## rhombohedral InZr4S8 (No. 166)
r2SCAN results
net magnetization: 0.00 Bohr magnetons per atom

## orthorhombic KCuZrTe3 (No. 63)
r2SCAN results
net magnetization: 0.00 Bohr magnetons per atom